{"formula": "(0001)-cut slab of B4 (wurtzite, P63mc) GaN with 7 cationic layers and vacuum on both sides", "case": "2×2 cell, with 3 × (OH⁻ added on the positive face and H⁺ added on the negative face), doped with 1 Y for Ga per 35 Å² cell, dopants in the outermost cation layer at the polarization's negative face", "xc": "r2SCAN+rVV10", "remark": "not checked against measurements", "effective coordination number averaged over Y sites": 3.9, "average Y–ligand distance in the first coordination shell [Å]": 2.146, "average Bader charge of Y [e]": 1.99, "average change in the vectors between bonded atoms far from any dopant [Å]": 0.00}